DFT results

According to SevenNet-l3i5 (machine-learned potential), rhombohedral rubidium niobate [#160] (using the KNbO3 cell parameters) (remark: without LO-TO splitting) has a highest phonon wavenumber at q = 0 (without LO–TO splitting) of 574 cm-1.

According to PET-OMAD-S (machine-learned potential), Ga2AlP2Sb [Cm] has a V/N of 22.6 Å3/atom.